DFT results

formula  symmetry  system  theory  remark  result
vacant O site near the interface of (001)-oriented monoclinic HfO$_{2}$ on amorphous SiO$_{2}$  -  6.0 Å into the amorphous SiO2 from interface 1, total charge 0, reaction: Si-Si + HCl → Si-Cl + H-Si  HISS + transition-state theory with a kT/h prefactor  one path at one site in one model; not checked against measurements  log10 of the ZPE-corrected reverse rate constant in s⁻¹ at 125 °C -13.0; log10 of the ZPE-corrected reverse rate constant in s⁻¹ at 400 °C -2.2
non-crystalline ZrSiO$_{4}$  -  one Ar atom, at one cell's bottleneck, in a ring of 1 Zr, 6 Si and 7 O atoms, centred 1.68 Å from the nearest atom of the undisturbed glass, closest contact Ar to O 2.60 Å  r2SCAN on r2SCAN+rVV10 geometries  not checked against measurements; a learned potential made the glass  activation energy of permeability (peak of the lowest-barrier path across the glass, gas-phase reference) 2.45 eV; activation energy for diffusion, from the most stable site to the top of the easiest path through the glass 2.29 eV
θ-Al$_{2}$O$_{3}$  #12  H interstitial paired with a Hf atom occupying an Al lattice site, charge 0, Cs symmetry, local vibrational mode: the highest of 3  DFT-r2SCAN  -  mode kinetic energy fraction on the defect H 0.97
the reaction H2* + Cl* → HCl* + H* on Si-terminated C54-TiSi2(111) precovered with 10.3 Cl per nm²  -  1.36 nm² cell  rev-vdW-DF2  not checked against measurements; the surface itself rearranges; the layer rearranges into a lower form than its reference; an adsorbed state may be short-lived; the layer has a lower arrangement that the search missed; may include a further rebuilding of the surface  ΔE of reaction with adsorbates at infinite separation 0.24 eV
cubic In$_{2}$O$_{3}$  -  Sn atom occupying an In lattice site paired with a Mg atom occupying an In lattice site, charge 0, on the In site with 6 O at 2.13 to 2.23 Å and the In site with 6 O at 2.18 Å, atom: Sn with 6 O at 2.06 to 2.11 Å, part of the defect  r2SCAN ΔSCF  such values missed their lab check, which had only other elements  Sn 3d core-level binding energy shift relative to substitutional Sn on the In site in charge state +1 -0.45 eV; initial-state term of ΔE$_{B}$(Sn 3d) (reference: Sn on the In site, defect charge +1) -0.45 eV; final-state component of the Sn 3d CLS (vs. Sn_In with q = +1) 0.00 eV
BN  #216  Nb atom occupying a B lattice site  r2SCAN with HSE06 band edges  such peaks were too low in GaN  photoluminescence peak energy for radiative recombination of a valence-band hole with the defect in charge state 0 3.08 eV
amorphous In-Ga-Zn oxide (In:Ga:Zn = 2:3:1)  -  O atom (bonded to 2 In, 1 Ga and 1 Zn; to 1 In, 2 Ga and 1 Zn without the defect; 1.94 Å from the defect) at an O vacancy (charge +2; the missing O was bonded to 2 In and 1 Ga; nearest metals In at 1.7 Å, Ga at 2.1 Å, In at 2.5 Å, Ga at 2.8 Å and Zn at 3.0 Å)  DFT-r2SCAN  not checked against measurements; a learned potential made the glass; includes a lasting rearrangement of the glass; without the cell's charged background, about 0.2 eV higher per unit of positive charge; with the core hole its sign may differ  ΔE$_{B}$(O 1s, initial state) with respect to the pristine-film O average 1.28 eV; initial-state O 1s core-level shift (CLS) from the same atom's binding energy in the pristine structure 0.23 eV
Cr_1 on Pt(111)  -  -  transition-state theory on PBEsol with r2SCAN+rVV10's prefactor  the same calculation in r2SCAN+rVV10 missed its lab check on barriers  Γ$_{hop}$ per path in the easiest direction at 25 °C 8.5e+09 s⁻¹; Γ$_{hop}$ per path in the easiest direction at 100 °C 2.7e+10 s⁻¹; Γ$_{hop}$ per path in the easiest direction at 250 °C 1e+11 s⁻¹